DFT results

formula	system	method	remark	Zn 2p core-level shift (CLS) from the mean Zn binding energy in the pristine film [eV]
a-InGaZnO₄ at a low density of 4.75 g/cm³	Zn atom (neighbours O at 1.96, 1.96 and 2.15 Å; H at 1.73 Å; nearest metal Zn at 2.63 Å; 1.73 Å from the defect) at an O vacancy holding one H (charge +1; as H on metal; the missing O was bonded to 2 In and 1 Ga; nearest metals Ga at 1.9 Å, In at 2.4 Å, In at 2.9 Å, Zn at 3.3 Å and Zn at 4.0 Å)	HSE06 ΔSCF on r2SCAN geometries	not checked against measurements; a learned potential made the glass; without the cell's charged background, about 0.2 eV higher per unit of positive charge	0.58